{"formula": "LiHf3S6", "sg": "P-3m1", "xc": "r2SCAN+rVV10", "enthalpy of formation [eV/atom]": -1.8}
{"formula": "α-Ga2O3", "sg": "R-3c", "measured": "electronic permittivity 3.69 (α, corundum)", "xc": "r²SCAN", "electronic contribution to the dielectric constant from r2SCAN": 4.01}
{"formula": "ZnAlSbTe", "sg": "Pmn21", "xc": "r²SCAN", "shear elastic modulus [GPa]": 28, "Young's modulus E [GPa]": 72}
{"formula": "Ca5GeSi2", "sg": "I4/mcm", "case": "(112) surface", "xc": "r²SCAN", "workfunction [eV]": 2.3}
{"formula": "HoPt", "sg": "Pnma", "xc": "anisotropic Eliashberg theory in r2SCAN", "anisotropic Eliashberg T_c (r2SCAN) [K]": 0.0}
{"formula": "LiGaSe2", "sg": "Pna21", "xc": "r²SCAN", "shear elastic modulus [GPa]": 19, "Young's modulus E [GPa]": 50}
{"formula": "gray As", "xc": "LDA", "total magnetic moment per atom [μB per atom]": 0.0}
{"formula": "FeB2", "sg": "Pnma", "case": "(110) surface, no spin", "xc": "r²SCAN", "γ_surf [J/m^2]": 3.0}
{"formula": "AuNb2Se6", "sg": "C2/m", "xc": "r2SCAN+rVV10", "incompressibility [GPa]": 39}
{"formula": "CuAl2AsSe2", "sg": "I-4m2", "xc": "DD-RSH-CAM with spin-orbit coupling", "calculated DD-RSH-CAM minimum direct gap minus fundamental gap [eV]": 0.00}
{"formula": "HoCoO3", "sg": "Pnma", "xc": "r²SCAN", "enthalpy of formation [eV/atom]": -2.7}
{"formula": "La2NiN3", "sg": "Immm", "case": "(114) surface", "xc": "r²SCAN", "workfunction [eV]": 2.6}
{"formula": "NbFeGe", "sg": "P-62m", "xc": "r²SCAN", "volumetric mass density [g cm⁻³]": 8.36, "energy relative to the most stable decomposition products [meV per atom]": 19, "cohesive energy (E_coh) [eV/atom]": 5.34, "density of states at the Fermi level [per eV per atom]": 0.52}
{"formula": "Lu2AgHg", "sg": "Fm-3m", "xc": "r2SCAN+rVV10", "incompressibility [GPa]": 87}
{"formula": "FeSi4P4", "sg": "P1", "xc": "r2SCAN+rVV10", "total magnetic moment per atom [μB per atom]": 0.0}
{"formula": "Ca2PbO4", "sg": "Pbam", "xc": "r2SCAN+rVV10", "enthalpy of formation [eV/atom]": -2.4}
{"formula": "Sn3Te4", "sg": "Pm-3m", "case": "(310) surface", "xc": "r2SCAN+rVV10", "remark": "perhaps lowered by a distortion", "γ_surf [J/m^2]": 0.2}
{"formula": "MgZn2N2", "sg": "P-3m1", "xc": "r²SCAN", "volumetric mass density [g cm⁻³]": 5.60, "energy relative to the most stable decomposition products [meV per atom]": 30, "cohesive energy (E_coh) [eV/atom]": 3.17}
{"formula": "Ba2V3O9", "sg": "P21", "case": "temperature: 300", "xc": "Boltzmann equation in PET-OMat, on a structure that the potential relaxed and DFT didn't", "remark": "without scattering by spins", "lattice thermal conductivity along the b axis at 300 K from the Boltzmann transport equation with a machine-learning potential [W/mK]": 1.04, "c-axis lattice thermal conductivity at 300 K from the Boltzmann transport equation with a machine-learned potential [W/mK]": 0.75}
{"formula": "Cu3SbTe4", "sg": "I-42m", "case": "(111) surface", "xc": "r2SCAN+rVV10", "γ_surf [J/m^2]": 0.4}
{"formula": "Ca2YNbO6", "sg": "P21/c", "xc": "HSE06, on the structure from r2SCANh, of the electrons alone, at long wavelengths", "refractive index n (HSE06)": 2.003, "HSE06 birefringence": 0.024}
{"formula": "Y10Sn3Te3", "sg": "P-62m", "xc": "r2SCAN+rVV10", "total magnetic moment per atom [μB per atom]": 0.2}
{"formula": "Lu3Au3Sb4", "sg": "I-43d", "xc": "r²SCAN", "a-axis lattice thermal conductivity at 300 K (r2SCAN, phonon BTE) [W/mK]": 0.96, "κ_lat,b (300 K, BTE, r2SCAN) [W/mK]": 0.96, "κ_L,c(300 K) from DFT (r2SCAN) + phonon BTE [W/mK]": 0.96, "MFP below which phonons contribute 50% of κ_lat at 300 K (r²SCAN, BTE) [nm]": 36.8, "isotropic average of the lattice thermal conductivity tensor at 300 K without isotopic disorder (phonon Boltzmann equation, r2SCAN meta-GGA) [W/mK]": 1.01, "relative weight of four-phonon processes in the scattering of heat-conducting phonons at 300 K (r2SCAN Boltzmann transport) [%]": 6.2}
{"formula": "Y2IrGa", "sg": "P21/m", "xc": "phonons alone in r2SCAN, at 300 K", "r2SCAN electron mean free path at 300 K [nm]": 2.7}
{"formula": "CaSc2Te3", "sg": "P-3m1", "case": "(01-12) surface", "xc": "r2SCAN+rVV10", "γ_surf [J/m^2]": 0.5}
{"formula": "La2Zn6Ge3", "sg": "P-62m", "xc": "Meep, on r2SCAN", "WGP ER (λ = 365 nm) [dB]": 34.7, "pass-axis transmittance of the wire grid at 365 nm [%]": 68}
{"formula": "Sm3GaO6", "sg": "Cmc21", "xc": "r²SCAN", "incompressibility [GPa]": 145}
{"formula": "InSn2Br5", "sg": "I4/mcm", "case": "(101) surface", "xc": "r2SCAN+rVV10", "γ_surf [J/m^2]": 0.2}
{"formula": "LiBiSnTe3", "sg": "P3m1", "xc": "r2SCAN+rVV10", "volumetric mass density [g cm⁻³]": 6.54, "energy relative to the most stable decomposition products [meV per atom]": 15, "cohesive energy (E_coh) [eV/atom]": 3.01}
{"formula": "RbSO2F", "sg": "P21/m", "xc": "HSE06", "calculated E_g (direct) [eV]": 5.52}
{"formula": "Zn2SnO4", "sg": "R-3", "xc": "r²SCAN", "enthalpy of formation [eV/atom]": -1.6}
{"formula": "K2SnSe3", "sg": "P-1", "xc": "HSE06", "calculated VBM–CBM gap [eV]": 2.6}